We ran r2SCAN molecular dynamics on one impact of a neutral 25 eV Ne atom on uncovered Mo(110) substrate (incident along the normal, aimed at a point 0.1 Å from the highest Mo atom, on a line that passes 0.10 Å from Mo at the top and 1.47 Å from Mo 2.1 Å below the top, slab at 0 K, depths below the host's highest atom, negative above it) (remark: one trajectory, not a mean) and found that its projectile nearest-neighbour distance after 0.8 fs is 3.72 Å, its projectile nearest-neighbour distance after 5 fs is 3.07 Å, its projectile nearest-neighbour distance after 9.3 fs is 2.42 Å, its projectile nearest-neighbour distance after 13.5 fs is 1.78 Å, its projectile nearest-neighbour distance after 18.4 fs is 1.30 Å and its projectile nearest-neighbour distance after 22.1 fs is 1.57 Å.